{"formula": "Cs₂NpSe₃", "sg": "C2/m, No. 12", "xc": "HSE06", "calculated E_g (direct) [eV]": 2.07}
{"formula": "CaMoSiO₅", "sg": "C2/c, No. 15", "xc": "HSE06", "calculated E_g (direct) [eV]": 1.53}
{"formula": "K3Li3MgBr8", "sg": "R-3m", "xc": "HSE06", "calculated E_g (direct) [eV]": 5.46, "calculated E_gap with SO coupling [eV]": 5.27, "calculated minimum vertical band gap in the presence of SOC [eV]": 5.27}
{"formula": "C₁₈H₂₄N₁₀O₁₂Zn", "sg": "P1̄, No. 2", "xc": "r2SCAN+rVV10", "calculated E_g (direct) [eV]": 3.07}
{"formula": "HgCd₄F₁₀", "sg": "R3̄m, No. 166", "xc": "HSE06", "calculated E_g (direct) [eV]": 4.08, "calculated E_gap with SO coupling [eV]": 3.74, "calculated minimum vertical band gap in the presence of SOC [eV]": 3.74}
{"formula": "C₂₈H₂₀Cl₆N₄", "sg": "P1̄, No. 2", "xc": "HSE06", "calculated E_g (direct) [eV]": 2.30, "calculated E_gap with SO coupling [eV]": 2.30}
{"formula": "C6H21Cl3N2", "sg": "P21", "xc": "HSE06", "calculated E_g (direct) [eV]": 7.05, "calculated E_gap with SO coupling [eV]": 6.99}
{"formula": "C₁₀H₁₃N₃O₃", "sg": "P2₁, No. 4", "xc": "HSE06", "calculated E_g (direct) [eV]": 2.52, "calculated E_gap with SO coupling [eV]": 2.51}
{"formula": "C₅H₃AgN₆", "sg": "P2₁/c, No. 14", "xc": "r2SCAN+rVV10", "calculated E_g (direct) [eV]": 1.89}
{"formula": "K2EuP4O12", "sg": "I-4", "xc": "HSE06", "calculated E_g (direct) [eV]": 2.83}
{"formula": "AgICl2", "sg": "C2/m", "xc": "HSE06", "calculated E_g (direct) [eV]": 1.69, "calculated E_gap with SO coupling [eV]": 1.67, "calculated minimum vertical band gap in the presence of SOC [eV]": 1.68}
{"formula": "Mn₃VO₆", "sg": "Cmc2₁, No. 36", "xc": "HSE06", "calculated E_g (direct) [eV]": 3.04}
{"formula": "Ag₇NbS₆", "sg": "Pc, No. 7", "xc": "HSE06", "calculated E_g (direct) [eV]": 1.76, "calculated E_gap with SO coupling [eV]": 1.75}
{"formula": "C₈H₁₂HgN₂S₂", "sg": "C2/c, No. 15", "xc": "HSE06", "calculated E_g (direct) [eV]": 3.16, "calculated E_gap with SO coupling [eV]": 3.16, "calculated minimum vertical band gap in the presence of SOC [eV]": 3.19}
{"formula": "Eu2BiH", "sg": "P4/nmm", "xc": "HSE06", "calculated E_g (direct) [eV]": 0.55}
{"formula": "LiBaBO₃", "sg": "P2₁/c, No. 14", "xc": "HSE06", "calculated E_g (direct) [eV]": 6.15, "calculated E_gap with SO coupling [eV]": 6.15}
{"formula": "Hf₃PTe₃", "sg": "I4₁32, No. 214", "xc": "HSE06", "calculated E_g (direct) [eV]": 0.27, "calculated E_gap with SO coupling [eV]": 0.00}
{"formula": "C13H9NO5", "sg": "P-1", "xc": "HSE06", "calculated E_g (direct) [eV]": 3.74, "calculated E_gap with SO coupling [eV]": 3.60}
{"formula": "BaCuO2(O2)", "sg": "P-1", "xc": "HSE06", "calculated E_g (direct) [eV]": 2.70}
{"formula": "Pa2O5", "sg": "C2/c", "xc": "r2SCAN", "calculated E_g (direct) [eV]": 3.23, "calculated E_gap with SO coupling [eV]": 2.70}
{"formula": "CsNbV₂O₈", "sg": "P2₁/m, No. 11", "xc": "HSE06", "calculated E_g (direct) [eV]": 4.03, "calculated E_gap with SO coupling [eV]": 4.01}
{"formula": "RuSbO₄", "sg": "P2/c, No. 13", "xc": "r2SCAN", "calculated E_g (direct) [eV]": 0.38, "calculated E_gap with SO coupling [eV]": 0.36}
{"formula": "Na₃LiZr₃Se₈", "sg": "R3̄m, No. 166", "xc": "HSE06", "calculated E_g (direct) [eV]": 1.24, "calculated E_gap with SO coupling [eV]": 1.14}
{"formula": "BaCa(BO3)F", "sg": "Cm", "xc": "r2SCAN", "calculated E_g (direct) [eV]": 4.60}